[r²SCAN+D3(BJ)-ATM] Sc4SbS3 [P63/mmc], neutral antimony-on-scandium antisite (next to 3 S and 3 Sb), supercell of 48 atoms: mean density of states in a window of roughly ±0.4 eV centred on E_F = 0.444 states/eV per atom
[HSE06] Nb2TaVGe4Sb4 [I4mm]: mean density of states in a window of roughly ±0.4 eV centred on E_F = 0.180 states/eV per atom